DFT results

## V4TeSe [Imma]
r2SCAN+D3(BJ) results
Te–neighbour distance averaged over the 5 closest atoms: 2.760 Å